YbAgGe (P-62m); DFT (LDA); E_f -0.62 eV atom⁻¹
Ag2K3F7 (Ccce), neutral missing silver atom (V(Ag)), 24-atom cell, μi = μi(pure element); PET-MAD-S 1.6 (machine-learned potential); E_form 2.39 eV
Nb2ZrTe6 (C2/m), 2D sheet, layer count 1; rVV10; E_vac − EF 4.82 eV
RuBiF6 (R-3), tin incorporated on the ruthenium sublattice (Sn(Ru)), 1/4 substitution; SevenNet-l3i5+D3(BJ) (machine-learned potential); ΔE_sub -3.27 eV
ZrTiSi (P31m), Ga substituting for Si (next to 6 Ti and 3 Zr), 1 in 9; SG4; D(E) averaged from about 0.4 eV below to about 0.4 eV above EF 0.849 states/eV per atom
Mo7W5 (P2/m); r2SCAN+rVV10; D(E) averaged from about 0.4 eV below to about 0.4 eV above EF 0.525 states/eV per atom
HgCaBr2 (R-3m), (11-20) face, 4.1 Å thick film; MVS; ionization potential 5.21 eV
CoLaMg2Ba (P4/mmm), neutral missing magnesium atom (V(Mg)), 30-atom cell, μi = μi(pure element); OFR2 (remark: doubtful: it includes the strain energy of another functional's geometry); E_form 1.43 eV
PtRu6 (R-3m), (11-20) face, 6.7 Å thick film; DFT-HSE06; calculated bandgap energy 0.00 eV
Al4RuMo (Cmmm); DFT-r2SCAN; cell volume per atom 14.4 Å³/atom
Fe3As (Pm-3m), (111) surface, 8.3 Å film; HSEsol (remark: doubtful: it includes the strain energy of another functional's geometry); surface energy per unit area 1.56 J m-2
BeRbCl3 (Cmc21), (010) face, 20.6 Å thick film; MS2; calculated bandgap energy 5.73 eV
Ag2Cu2Rh3 (Cmcm); DFT-r2SCAN; magnetic moment per atom 0.07 μB per atom
ZnSiSbAs (I212121); DFT-HSE06; calculated bandgap energy 1.06 eV
CaBaSi (Pnma), (100) face, 12.7 Å thick film; r2SCAN+rVV10; E_vac − EF 3.73 eV
ZnCd3S3Te (Pm); DFT-PBEsol; unit-cell parameter a 6.767 angstrom; b-axis lattice constant 4.170 angstrom; unit-cell parameter c 7.170 angstrom; crystal density 5.141 g/cm³; mean NN distance 2.457 angstrom; angle β between the conventional lattice vectors a and c 90.52 deg
MnRh6Al5 (Cmmm); DFT-PBEsol; lowest zone-centre optic mode frequency (negative when imaginary) 128.3 cm-1
ZrHfS2Se2 (Cm), 2D sheet, 3-layer stack; r2SCAN+D3(BJ); cleaving energy 0.37 J m-2
PtCuCaO4 (Imma); LDA+U; highest spin moment of any atom 0.610 Bohr magnetons
RuMo7N8 (P3m1), neutral hydrogen interstitial (H(i)), 32-atom host supercell; DFT-r2SCAN; D(E) averaged from about 0.4 eV below to about 0.4 eV above EF 0.327 states/eV per atom
Pt6CrSb (P4/mmm), neutral missing chromium atom (V(Cr)), 32-atom cell, μi = μi(pure element); r2SCAN+rVV10; E_form 1.65 eV
MnLiCsTe2 (I-4m2), neutral native manganese interstitial (Mn(i)), 45-atom cell, μi = μi(pure element); r2SCAN+rVV10 (remark: not the ground state; doubtful: it includes the strain energy of another functional's geometry); E_form 2.14 eV
AlAu (P4/nmm), (001) face, 5.3 Å thick film; DFT (LDA); calculated bandgap energy 0.00 eV; vs experimental value: bulk AlAu (monoclinic B31, P21/m): band gap 0 eV (metallic, no gap)
PtGdSi (I41md), (110) face, 4.3 Å thick film; DFT-HSE06; calculated bandgap energy 0.00 eV
CuAg9 (P4/m), (110) face, 4.5 Å thick film; r2SCAN+D3(BJ)-ATM+SOC (remark: doubtful: the k-mesh, or the interpolation on it, may be too coarse); E_vac − EF 4.07 eV
Ca5SrSe6 (C2/m), (010) face, 12.6 Å thick film; DFT-r2SCAN; surface energy per unit area 0.91 J m-2
wurtzite MgSe (P63mc), tin incorporated on the selenium sublattice (Sn(Se)), 1/24 substitution; DFT-r2SCAN; cell spin magnetic moment 2 Bohr magnetons; highest spin moment of any atom 0.584 Bohr magnetons
Al5CoSc (P4/mmm), neutral missing aluminum atom (V(Al)) (12-fold site), 28-atom host supercell; DFT-PBEsol; D(E) averaged from about 0.4 eV below to about 0.4 eV above EF 0.387 states/eV per atom
A15 Cr, antimony substitutional (Sb(Cr)) (14-fold site), 1/32 substitution; HISS; D(E) averaged from about 0.4 eV below to about 0.4 eV above EF 0.429 states/eV per atom
Hf2CSe (R3m), (11-20) face, 10.1 Å thick film; vdW-DF3-opt2 (remark: doubtful: it includes the strain energy of another functional's geometry); surface energy per unit area 2.37 J m-2
GaPd7As2Te2 (I4/mmm), selenium incorporated on the tellurium sublattice (Se(Te)), 1/4 substitution; r2SCAN+SOC (remark: doubtful: it includes the strain energy of another functional's geometry); ΔE_sub 0.19 eV
PtNbSi (Pnma); MACE-MPA-0 (machine-learned potential); E_f -0.83 eV atom⁻¹